{"compound": "the reaction Ir(MeCp)(chd)(g) + 12 (CH3)2NNH2(g) → Ir(s) + 12 CH3NCH2(g) + 12 HCN(g) + 39/2 H2(g)", "system": "chd: 1,3-cyclohexadiene", "method": "r2SCAN+rVV10//rev-vdW-DF2", "remark": "this method missed its lab check, putting depositions too far uphill", "electronic reaction energy [eV]": 24.70, "reaction free energy with each gas at 1 bar (200 °C) [eV]": -2.37, "reaction free energy with each gas at 1 bar (300 °C) [eV]": -6.82, "reaction free energy with each gas at 1 bar (400 °C) [eV]": -11.33}
{"compound": "gas-phase dissociation Mo(iPrCp)2⁺ → Mo(iPrCp)⁺ (rearranged) + iPrCp", "method": "ωB97M-V//ωB97X-D3(BJ)", "remark": "not checked against measurements", "dissociation energy at 0 K [eV]": 5.40}
{"compound": "clean Ru(0001) surface", "system": "reacted PhSH (split into C6H5S (on Ru) and H (on Ru)), coverage 0.99 per nm²", "method": "r2SCAN on r2SCAN+rVV10 geometries", "remark": "other products may be lower", "work function with the adsorbate [eV]": 4.19}
{"compound": "clean NiAl(110)", "system": "MoCl5 adsorbed, 0.92 nm² cell, gas at 10 Pa", "method": "transition-state theory on rev-vdW-DF2//r2SCAN+rVV10", "remark": "not checked against measurements", "log10 of the equilibrium fractional coverage by the intact molecule, ignoring reactions (250 °C)": 0.0}
{"compound": "Si3N4", "system": "recoiling N atom, β-Si3N4 structure, on a threefold axis, bonded to 3 Si, 182-atom cell at 0 K, kicked about 3° off [11-20], 22° from pointing at a bonded neighbour, on a line that passes 0.2 Å from the N atom 4.8 Å ahead", "method": "r2SCAN molecular dynamics", "greatest kinetic energy of any other atom (after a recoil of 35.7 eV) [eV]": 13.6}
{"compound": "rutile GeO₂", "space_group": "P4₂/mnm, #136", "system": "P_Ge defect, charge +1, no free-carrier scattering, 1e20 defects/cm³, averaged over directions", "method": "HSE06 (partly with r2SCAN force constants) + T-matrix and Boltzmann transport", "remark": "the same calculation in r2SCAN missed its lab check on dopants that give free carriers; the defect's scattering is probably a little low", "lattice thermal conductivity at 300 K (with only the defect's force-constant change) [W/(m K)]": 47.2}
{"compound": "N_O in low-density a-InGaZnO₄ (5.53 g/cm³)", "system": "at an O site originally bonded to Ga at 1.90 Å, In at 2.25 Å, In at 2.25 Å, In at 2.32 Å, Fermi level at the conduction band minimum, against ½N2 and ½O2", "method": "HSE06 hybrid DFT", "remark": "a learned potential made the glass; not checked against measurements, and a related check on crystals missed; a single hole may be bound too weakly; one site in one model", "formation energy (charge 0) [eV]": 4.85}
{"compound": "a-In–Ga–Zn–O with cation ratio In:Ga:Zn = 1:3:2", "system": "O atom (bonded to 1 In, 1 Ga and 1 Zn; to 1 In, 1 Ga and 2 Zn without the defect; 2.54 Å from the defect) at an O vacancy (charge 0; the missing O was bonded to 1 In, 1 Ga and 2 Zn; nearest metals Ga at 1.4 Å, Zn at 1.4 Å, In at 2.5 Å, Zn at 2.7 Å and Zn at 3.4 Å)", "method": "r2SCAN meta-GGA", "remark": "such values missed their lab check; a learned potential made the glass", "quadrupole coupling C_Q of ¹⁷O [MHz]": 3.65, "field-gradient asymmetry η": 0.33}
{"compound": "a-In–Ga–Zn–O with cation ratio In:Ga:Zn = 2:1:3", "system": "O atom (bonded to 1 In and 3 Zn; 3.27 Å from the defect) at an O vacancy holding one H (charge -1; as H on metal; the missing O was bonded to 1 In and 2 Zn; nearest metals Zn at 1.9 Å, Zn at 2.2 Å, In at 2.4 Å, In at 2.8 Å and Zn at 3.1 Å)", "method": "LAK on r2SCAN geometries", "remark": "such values missed their lab check; a learned potential made the glass; it may ionize in a larger cell; metals trap two of the electrons, and in HSE06 such forms are almost never as stable as charge +1", "quadrupole coupling C_Q of ¹⁷O [MHz]": -1.55}
{"compound": "Au", "space_group": "Fm3̄m, #225", "system": "Au vacancy at the intrinsic stacking fault on (111)", "method": "PBEsol on rescaled r2SCAN geometries (VASP)", "remark": "not checked against measurements", "segregation energy (on the site nearest the fault plane, negative if bound) [eV]": 0.077, "segregation energy (on the lowest site near the fault, negative if bound) [eV]": 0.018}
{"compound": "Si2ON2", "space_group": "Cmc21", "system": "P on Si's site", "method": "HSE06 hybrid DFT", "distance from the P atom to its nearest neighbour, O (charge -1) [Å]": 1.60, "displacement of the P atom from the lattice site (charge -1) [Å]": 1.20}
{"compound": "H loss from Mo(N(CH₃)₂)4* to give Mo(CH₃NCH₂)(N(CH₃)₂)3* and H* on Mo(110) in the presence of 24.0 B adatoms per nm²", "system": "1.75 nm² cell", "method": "optB88-vdW//rev-vdW-DF2", "remark": "this method puts whole depositions too far uphill; the search may have missed a lower arrangement of the layer", "reaction energy (each species adsorbed separately) [eV]": -1.13}